Simulation summary

* SiO2 (amorphous, F coverage 4.1 nm⁻²), etch step (*O)2SiF2 + H2O(g) → (*O)SiF2(OH) + *OH (H2O breaking the Si-O back bond; once the site has reacted with 1 HF), Si center, neighbors before reaction F (1.56 Å), F (1.57 Å), O (1.60 Å) and O (1.60 Å), scission of the 1.60 Å bond, 1.45 nm² cell: r²SCAN+rVV10 (remark: not checked against measurements; one patch of a glass that a learned potential made; one site of one small amorphous model; the surface is metastable, as it has a lower form) ΔE_ads prior to reaction (< 0 when bound) -0.49 eV, ΔE (separated reactants → product) -0.43 eV, ΔEr for the best of the sites examined (separated reactants to product) -0.50 eV
* Si(100)-(2×1), with one F on each dimer atom, etch step (*Si)2(*SiF)Si• + SF4(g) → (*Si)2(*SiF)SiF + SF3(g) (the dangling bond taking F from SF4), 1.18 nm² cell: RPBE//r²SCAN+rVV10 (remark: not checked against measurements) ΔE_ads prior to reaction (< 0 when bound) 0.30 eV, energy change on forming the adsorbed products from the separated reactants -1.47 eV